DFT results

Formula & System & Functional & Remark & Result \\
\hline
a Si vacancy near the interface of SiO2 on relaxed Si0.75Ge0.25(001) & 1.2 Å into the Si0.75Ge0.25 from interface 1, at a site bonded to 1 Ge + 1 O + 2 Si & hybrid DFT (HSE06) & one site in one model; its rebonding leaves an atom further out short of a bond & net spin polarization N↑ − N↓ in charge state -2 0.00 Bohr magnetons; shortest interatomic distance across the vacant site, Si-Ge, for charge state q = -2 2.55 angstrom \\
Al on Si's site with added H near the interface of nitrided SiO2 on the polar faces of 4H-SiC & depth 5.8 Å into 4H-SiC measured from interface 1, the (0001) Si face of 4H-SiC facing nitrided SiO$_2$ & hybrid DFT (HSE06) & one site in one model & net spin polarization N↑ − N↓ in charge state -1 1 Bohr magnetons; highest Hirshfeld atomic spin density, on H, q = -1 0.27 Bohr magnetons \\
vacant N site close to the coherent, pseudomorphic Al$_{0.5}$Ga$_{0.5}$N/GaN(0001) interface & 6.0 Å into the Al$_{0.5}$Ga$_{0.5}$N from interface 1, the Ga-face (0001) of GaN against Al$_{0.5}$Ga$_{0.5}$N, site bonded to 2 Al + 2 Ga & hybrid DFT (HSE06) & one site in one model & net spin polarization N↑ − N↓ in charge state 0 1 Bohr magnetons; shortest interatomic distance across the vacant site, Al-Ga, for charge state q = 0 3.04 angstrom; highest Hirshfeld atomic spin density, on Ga, q = 0 0.21 Bohr magnetons \\
interstitial O near the monoclinic HfO$_2$(001)/amorphous SiO$_2$ interface & in monoclinic HfO$_2$, 0.1 Å from interface 1, bonded to 1 O in the +2 charge state and to 2 Si in the -2 charge state & hybrid DFT (HSE06) & one site in one model; its depth differs with its charge & net spin polarization N↑ − N↓ in charge state +1 1 Bohr magnetons; O–O bond length, the shortest bond of the O atom, in charge state +1 1.323 angstrom; atomic charge of O in the intrinsic atomic orbital basis, charge state +1 -0.13 e; highest Hirshfeld atomic spin density, on O, q = +1 0.71 Bohr magnetons \\
near-interface H interstitial in the o-Hf$_{0.5}$Zr$_{0.5}$O$_2$(100)/a-SiO$_2$ stack & d = 1.8 Å from interface 1 into a-SiO$_2$, bonding: 1 O (q = +1), 1 Si (q = -1) & hybrid DFT (HSE06) & one site in one model; its depth differs with its charge & net spin polarization N↑ − N↓ in charge state +1 0.00 Bohr magnetons; shortest bond length of the H atom, to O, charge state +1 0.966 angstrom; atomic charge of H in the intrinsic atomic orbital basis, charge state +1 0.41 e \\
one F atom on free-standing monolayer 1H-WSe2 with two Se vacancies, one in each face and as close as they can be & at the transition state for passing through & RPBE-D3(0) on r2SCAN+rVV10 geometries & bonds of the sheet break open & total spin magnetic moment 1 Bohr magnetons \\
Ga vacancy with added 3 H near the interface of Si3N4 on the polar faces of Al0.25Ga0.75N & 3.2 Å from interface 1 on the Al$_{0.25}$Ga$_{0.75}$N side, metal-face Al$_{0.25}$Ga$_{0.75}$N(0001) in contact with Si$_3$N$_4$ & hybrid DFT (HSE06) & one site in one model & net spin polarization N↑ − N↓ in charge state +1 1 Bohr magnetons; highest Hirshfeld atomic spin density, on N, q = +1 0.73 Bohr magnetons \\
O vacancy close to the o-Hf$_{0.5}$Zr$_{0.5}$O$_2$(100)/a-Al$_2$O$_3$ heterointerface & at a depth of 2.9 Å in amorphous Al$_2$O$_3$ from interface 2, 3-fold coordinated by Al & hybrid DFT (HSE06) & one site in one model & net spin polarization N↑ − N↓ in charge state +1 1 Bohr magnetons; R$_{min}$(Al-Al) across the vacancy (charge +1) 3.00 angstrom; highest Hirshfeld atomic spin density, on Al, q = +1 0.21 Bohr magnetons \\
V_O–NH complex near the HfO$_2$/Si(001) interface & located 0.3 Å into the amorphous HfO$_2$ film from interface 1, the upper (001) silicon surface & hybrid DFT (HSE06) & one site in one model & net spin polarization N↑ − N↓ in charge state 0 0.00 Bohr magnetons \\
interstitial C near the interface of amorphous Al2O3 on amorphous InGa3Zn2O8 & 0.8 Å into the amorphous InGa3Zn2O8 from interface 2, bonded to 1 Ga + 2 O at charge +2, bonded to 1 Ga + 1 In + 1 O at charge 0 & hybrid DFT (HSE06) & one site in one model & net spin polarization N↑ − N↓ in charge state +1 1 Bohr magnetons; shortest bond length of the C atom, to O, charge state +1 1.182 angstrom; atomic charge of C in the intrinsic atomic orbital basis, charge state +1 0.02 e; highest Hirshfeld atomic spin density, on C, q = +1 0.31 Bohr magnetons \\
Ti on Hf's site near the interface of amorphous HfO2 on amorphous InGaZn4O7 & 0.7 Å into the amorphous HfO2 from interface 1, at a site bonded to 5 O & hybrid DFT (HSE06) & one site in one model & net spin polarization N↑ − N↓ in charge state 0 0.00 Bohr magnetons; shortest bond length of the Ti atom, to O, charge state 0 1.781 angstrom; atomic charge of Ti in the intrinsic atomic orbital basis, charge state 0 1.49 e \\
Ag on Pd's site in free-standing monolayer PdS2 (pentagonal) & - & hybrid DFT (HSE06) & such sites, shapes and spins missed their lab check & M$_{tot}$ (spin only, q = +1) 0.0 Bohr magnetons; Ag–S bond length to the nearest neighbor (q = +1) 2.40 angstrom; Bader charge on Ag (q = +1) 0.56 e; M$_{tot}$ (spin only, q = 0) 1 Bohr magnetons; Ag–S bond length to the nearest neighbor (q = 0) 2.46 angstrom; Bader charge on Ag (q = 0) 0.54 e \\
oxygen interstitial close to the amorphous Al$_2$O$_3$/amorphous InGaZnO$_4$ interface & d = 0.9 Å from interface 2 into a-Al$_2$O$_3$, bonding: 2 O (q = +2), 3 Al (q = -2) & hybrid DFT (HSE06) & one site in one model; its depth differs with its charge & net spin polarization N↑ − N↓ in charge state +2 0.00 Bohr magnetons; O–O bond length, the shortest bond of the O atom, in charge state +2 1.362 angstrom; atomic charge of O in the intrinsic atomic orbital basis, charge state +2 0.04 e \\
hydrogen interstitial close to the amorphous HfO$_2$/amorphous Al$_2$O$_3$ interface & site in a-Al$_2$O$_3$ at 1.1 Å from interface no. 1, bound to 1 O in the +1 state and to 1 Al plus 1 Hf in the -1 state & hybrid DFT (HSE06) & one site in one model; its depth differs with its charge & net spin polarization N↑ − N↓ in charge state +1 0.00 Bohr magnetons; shortest bond length of the H atom, to O, charge state +1 0.986 angstrom; atomic charge of H in the intrinsic atomic orbital basis, charge state +1 0.39 e \\
an O vacancy near the interface of amorphous Al2O3 on ZnO(11-20) & 0.5 Å into the ZnO from interface 1, at a site bonded to 1 Al + 3 Zn & hybrid DFT (HSE06) & one site in one model & net spin polarization N↑ − N↓ in charge state +1 1 Bohr magnetons; R$_{min}$(Zn-Zn) across the vacancy (charge +1) 3.28 angstrom; highest Hirshfeld atomic spin density, on Zn, q = +1 0.23 Bohr magnetons \\
O vacancy decorated with 2 H near the interface of Al$_2$O$_3$ on an Ga-terminated GaAs(001) substrate & 0.1 Å into the amorphous Al2O3 from interface 1, the upper cation-terminated (001) face of GaAs against Al2O3 & hybrid DFT (HSE06) & one site in one model & net spin polarization N↑ − N↓ in charge state -1 1 Bohr magnetons; highest Hirshfeld atomic spin density, on Ga, q = -1 0.19 Bohr magnetons \\
one Cl atom on free-standing monolayer h-BN with a four-atom hole (one B and its three neighbours) & at the transition state for permeation & HSE06-D3(BJ) on r2SCAN+rVV10 geometries & bonds of the sheet break open & total spin magnetic moment 1 Bohr magnetons; theoretical band gap at Γ for a periodic sheet of 68 atoms 0.35 eV \\
Si vacancy near the Si/Si$_{0.75}$Ge$_{0.25}$(001) interface, with the Si pseudomorphic & 2.0 Å deep on the Si side of interface 1, 4 Si bonds at the site & hybrid DFT (HSE06) & one site in one model & net spin polarization N↑ − N↓ in charge state +2 0.00 Bohr magnetons; R$_{min}$(Si-Si) across the vacancy (charge +2) 3.84 angstrom \\
N-Si2Ga dangling bond near the polar GaN/Si$_3$N$_4$ interfaces & 1.3 Å inside the a-Si$_3$N$_4$ layer, measured from interface 1 with the Ga-face (0001) of GaN & hybrid DFT (HSE06) & one site in one model; the carrier is trapped on other atoms nearby & net spin polarization N↑ − N↓ in charge state 0 1 Bohr magnetons; shortest bond length of the N atom, to Si, charge state 0 1.744 angstrom; atomic charge of N in the intrinsic atomic orbital basis, charge state 0 -1.00 e; highest Hirshfeld atomic spin density, on N, q = 0 0.67 Bohr magnetons \\
oxygen interstitial close to the amorphous Al$_2$O$_3$/amorphous In$_3$GaZn$_2$O$_8$ interface & amorphous In$_3$GaZn$_2$O$_8$ side of interface no. 1, distance 2.8 Å, bonding environment (1 In, 1 O, 1 Zn) for q = +2 and (1 Al, 2 In, 1 Zn) for q = -2 & hybrid DFT (HSE06) & one site in one model; its depth differs with its charge & net spin polarization N↑ − N↓ in charge state -2 0.00 Bohr magnetons; shortest bond length of the O atom, to Al, charge state -2 1.740 angstrom; atomic charge of O in the intrinsic atomic orbital basis, charge state -2 -0.94 e \\
O-deficient site (V_O) with 2 F added, close to the a-ZrO$_2$/a-SiO$_2$ interface & z = 0.3 Å into amorphous ZrO$_2$, with z = 0 at interface 1 & hybrid DFT (HSE06) & one site in one model & net spin polarization N↑ − N↓ in charge state 0 0.00 Bohr magnetons \\
one Ne atom on free-standing monolayer 1H-MoS2 with a vacancy of one Mo and all its six S neighbours & in its physisorption well & rev-vdW-DF2 on r2SCAN+rVV10 geometries & - & total spin magnetic moment 6 Bohr magnetons \\
interstitial O defect in the near-interface region of an amorphous Al$_2$O$_3$/bixbyite In$_2$O$_3$(001) stack & 5.0 Å from interface 1 in a-Al$_2$O$_3$, coordinated by 2 Al and 1 O in the 0 charge state and by 3 Al in the -2 charge state & hybrid DFT (HSE06) & one site in one model; its depth differs with its charge & net spin polarization N↑ − N↓ in charge state -2 0.00 Bohr magnetons; shortest bond length of the O atom, to Al, charge state -2 1.747 angstrom; atomic charge of O in the intrinsic atomic orbital basis, charge state -2 -0.91 e \\
near-interfacial V_O in an amorphous La$_2$O$_3$/SiO$_2$ bilayer, both layers amorphous & site in the amorphous La$_2$O$_3$ film, 0.8 Å off interface 2, bonds to 3 lanthanum and 1 silicon & hybrid DFT (HSE06) & one site in one model; the defect moves or rebonds away from this site & net spin polarization N↑ − N↓ in charge state +1 1 Bohr magnetons; shortest interatomic distance across the vacant site, Si-La, for charge state q = +1 3.39 angstrom; highest Hirshfeld atomic spin density, on La, q = +1 0.30 Bohr magnetons \\